DFT results

CoH(PF2)(PF3) adsorbed on Al/Co-terminated CoAl(110)
functional: RPBE//rev-vdW-DF2
remark: the same calculation in rev-vdW-DF2 missed its lab check
ΔE$_{form}$ (ref. Co(s), HF(g), PH$_3$(g), H$_2$(g)): -3.66 eV

CH$_2$ on Al/Ni-terminated NiAl(110)
functional: rev-vdW-DF2
remark: this method missed its lab check
energy of formation from CH$_4$(g) and H$_2$(g): 1.48 eV

interstitial H near the interface of SiO2 on Si0.75Ge0.25(110) strained to Si, 0.1 Å into the Si0.75Ge0.25 from interface 2, bonded to 2 Si at charge +1, bonded to 1 Si at charge -1, Fermi level at the VBM of Si0.75Ge0.25, against H2 molecules
functional: hybrid DFT (HSE06)
remark: one site in one model; not checked against measurements
defect formation energy in charge state 0: 1.47 eV
defect formation energy in charge state -1: 1.72 eV

MoF2 adsorbed on Mo(110) precovered with 8.0 N per nm², 1.12 nm² cell
functional: rev-vdW-DF2
remark: this method missed its lab check on clean surfaces; the surface itself rearranges
E$_f$ [reference phases: Mo(s), HF(g), H$_2$(g)]: -1.91 eV
adsorption energy relative to that on the clean surface (positive = destabilized): 0.01 eV

CH$_3$CH$_2$C(O)CCHCHCH(ads) on Co(0001)
functional: rev-vdW-DF2
remark: this method missed its lab check
formation energy w.r.t. CH$_4$(g) + H$_2$O(g) + H$_2$(g): 6.20 eV

an interstitial N2 molecule in amorphous InGaZnO4, at a site beside a void where it rests at charge 0 as an N2 molecule, with N bonded to no metal, and N bonded to no metal, Fermi level at the conduction band minimum, against N2 gas
functional: HSE06 (relaxed in HSE06)
remark: a learned potential made the glass; not checked against measurements; without dispersion; one site in one model
formation energy in charge state 0: 0.92 eV

Mo$_2$N(001) slab (β phase, Mo/N termination) with Mo(HBr)(NH$_2$) adsorbed
functional: r2SCAN+rVV10//rev-vdW-DF2
remark: the same calculation in rev-vdW-DF2 missed its lab check
ΔE$_{form}$ (ref. Mo(s), HBr(g), NH$_3$(g), H$_2$(g)): -0.15 eV

amorphous indium gallium zinc oxide (In:Ga:Zn = 4:2:3 in atomic ratio) with interstitial fluorine, site of a threefold-coordinated fluoride anion at charge -1, F bound to Zn at 2.03 Å and In at 2.16 and 2.30 Å, E$_F$ at the bottom of the conduction band, with respect to ½F$_2$
functional: DD-PBE0
remark: a learned potential made the glass; not checked against measurements; one site in one model
formation energy in charge state -1: -4.14 eV